When tetragonal GaAu3Te4 [I-42m] is calculated with r2SCAN+D3(BJ)-ATM, the ΔHf is -0.11 eV per atom.
We ran mBEEF on rhombohedral Ni3Fe3Cu [R3m] and found that its magnetic moment is 1.48 Bohr magnetons per atom.
When tetragonal SnCuPd2 [P4/mmm] is calculated with PBEsol (remark: without LO-TO splitting), the maximum zone-center phonon frequency (no LO-TO splitting) is 209 1/cm.
When CoPt5 [Cmmm] is calculated with PBEsol, the unit-cell parameter a is 3.850 Å, the length of lattice vector b is 11.60 Å, the c-axis lattice parameter is 3.866 Å, the density is 19.90 g/cm^3 and the avg. NN distance rNN is 2.689 Å.
When rhombohedral Ga3In2As2Sb3 [R3m] is calculated with r2SCAN, the ΔHf is -0.26 eV per atom.
When tetragonal Cu4Ni3Co [I4/mmm] (15 GPa) is calculated with HSE06, the magnetic moment is 0.46 Bohr magnetons per atom.
When monoclinic Hf2Cu4Te5S [Cm] is calculated with LDA (remark: doubtful: it includes the strain energy of another functional's geometry), the ΔHf is -0.46 eV per atom.
We ran vdW-DF-cx on orthorhombic W4MgCaO10 [Amm2] and found that its calculated bandgap energy is 0.00 eV.